First-principles data

- α-cristobalite SiO2(101) surface with 4.9 single silanol groups/nm², reaction O-H* + BCl3 + NMe3 → O-BCl2* + NMe3·HCl (first ligand exchange), lateral cell size 1.63 nm²: r2SCAN+rVV10 (remark: other bonds change too) highest occupied level of the slab (after the step, with any gaseous product gone, relative to vacuum) -8.15 eV, lowest unoccupied level of the slab (after the step, with any gaseous product gone, relative to vacuum) -1.59 eV, change in the cell's outward dipole (after the step, with any gaseous product gone, from the surface before the step) 0.02 e Å